Simulation summary

Task: estimate the HSE06 hybrid DFT result for tetragonal La2TeS2 (I-42d).
Answer: calculated bandgap energy 2.0 eV

Task: estimate the r2SCAN meta-GGA result for Ti4GaAlC3 (P2/m).
Answer: magnetic moment 0.0 μB per atom

Q: What does HSE06 hybrid DFT give for monoclinic Sr3Y4O9 (C2/m)?
A: The ΔHf is -3.3 eV/atom.

Task: estimate the r2SCAN meta-GGA result for orthorhombic NiCu17Ge2 (Pmm2).
Answer: ΔHf 0.0 eV/atom

Task: estimate the learned potential, on a structure that it relaxed and DFT didn't result for a (11-20) slab of trigonal Ti3Pd2AuBN2 (P-3m1).
Answer: E_ads(F) from an ML potential on its own relaxed geometry without DFT relaxation -2.50 eV

Q: What does r2SCAN meta-GGA give for NaGdBr4 (P2/c)?
A: The magnetic moment is 0.0 μB per atom.

Task: estimate the r2SCAN+rVV10 result for orthorhombic Be4TeSe3 (Pmn21).
Answer: ΔHf -0.8 eV/atom

Q: What does r2SCAN+D4 give for monoclinic HfMo6S14I4Br2Cl6 (C2/m)?
A: The calculated bandgap energy is 2.1 eV.

Task: estimate the r2SCAN meta-GGA result for Ni2SnSb (P-6m2).
Answer: bulk elastic modulus 128 GPa

Q: What does r2SCAN meta-GGA give for trigonal Ra3Hf8N12 (P-3m1)?
A: The crystal density is 10.93 g cm⁻³, the decomposition energy ΔEd (compound minus competing phases) is 56 meV/atom, the E_coh is 6.52 eV/atom and the density of states at the Fermi level is 0.16 per eV per atom.

Task: estimate the r2SCAN meta-GGA result for tetragonal ZrTaGa4 (I-4m2).
Answer: crystal density 9.07 g cm⁻³, E_coh 4.55 eV/atom and density of states at the Fermi level 0.384 per eV per atom

Task: estimate the PBEsol, at the ground state's structure result for orthorhombic BaSrLaAlO5 (Fmmm).
Answer: estimated EC − E_5d(Ce³⁺) 0.47 eV

Task: estimate the r2SCAN+rVV10 result for monoclinic BiInS3 (P21/m).
Answer: magnetic moment 0.0 μB per atom

Task: estimate the GGA-PBEsol result for hexagonal Ti3V2Si3 (P63/mcm).
Answer: magnetic moment 0.0 μB per atom

Q: What does r2SCAN meta-GGA give for orthorhombic WCoBe (Imma)?
A: The crystal density is 12.39 g cm⁻³, the decomposition energy ΔEd (compound minus competing phases) is 16 meV/atom, the E_coh is 5.64 eV/atom and the density of states at the Fermi level is 0.60 per eV per atom.

Q: What does r2SCAN meta-GGA give for rhombohedral Ni9CdInSnN3 (R3m)?
A: The crystal density is 8.73 g cm⁻³, the decomposition energy ΔEd (compound minus competing phases) is 161 meV/atom, the E_coh is 4.15 eV/atom and the density of states at the Fermi level is 0.38 per eV per atom.

Q: What does r2SCAN+rVV10 give for trigonal MoHg7P13 (P-3)?
A: The ΔHf is 0.1 eV/atom.

Task: estimate the r2SCAN meta-GGA result for a (0001) slab of trigonal Zr4Hg4C3 (P-3m1) (remark: on (0001), next to Hg).
Answer: DFT-r2SCAN reaction barrier for H2 dissociation starting from the free molecule and clean surface 1.55 eV, TS energy for H2 bond scission calculated with the r2SCAN meta-GGA 1.55 eV and E_ads(dissociated H2, adjacent fragments, r2SCAN) 1.13 eV

Task: estimate the r2SCAN+rVV10 result for hexagonal SnP2O7 (P63/m).
Answer: crystal density 3.59 g cm⁻³, decomposition energy ΔEd (compound minus competing phases) 7 meV/atom and E_coh 5.29 eV/atom

Q: What does r2SCAN meta-GGA give for Ba7LaZn4W4O24 (P-43m)?
A: The volume per atom is 13 Å3/atom.

Task: estimate the r2SCAN meta-GGA result for a (11-20) slab of rhombohedral Ni3Ga4 (R-3m) (no spin).
Answer: workfunction 4.8 eV

Task: estimate the r2SCAN+rVV10 result for tetragonal Li2MgSiTe4 (I-42m).
Answer: bulk elastic modulus 31 GPa

Task: estimate the r2SCAN meta-GGA result for a (010) slab of triclinic SrZr(PO4)2 (P-1).
Answer: surface energy γ 0.7 J/m2

Task: estimate the r2SCAN meta-GGA result for hexagonal CsHf2Te3 (P-6m2).
Answer: modulus of rigidity 18 GPa and elastic modulus (E) 46 GPa